Calculated properties

crystal & space group & case & functional & remark & result \\
\hline
TiCr2 & Fd-3m & r2SCAN structure & r2SCAN + Boltzmann transport with a constant relaxation time & this method missed its lab check on Hall coefficients for a constant mean free path; the mean Hall coefficient's sign depends on the scattering that is assumed & weak-field ordinary Hall coefficient at 295 K 0.669 ×10⁻¹⁰ m³/C \\
CH2CH2OH* dissociation to CH2CHOH* + H* at the (110) surface of molybdenum & - & - & RPBE//rev-vdW-DF2 & - & activation energy (E_a) relative to the adsorbed reactant state 0.37 eV \\
Sb substituting for one Ti atom at a depth of 4.7 Å in Si-terminated C54 TiSi2(111) & - & axes a < b < c & RPBE on rescaled rev-vdW-DF2 geometries & the same calculation in rev-vdW-DF2 missed its lab check on pure metals; the clean surface is partly reconstructed & E_form(Sb_Ti) with respect to SbH3(g) − 3/2 H2(g) and solid Ti 3.94 eV \\
freestanding (011)-oriented nonpolar Pbcn ZrO2 thin film with a thickness of 3 cation layers & - & indexed on a 5.0 × 5.6 × 5.2 Å cell, bare & r2SCAN on r2SCAN+rVV10 geometries & not checked against measurements & ΔE_bulk of the parent phase relative to the m-phase (P21/c) 125.9 meV per cation \\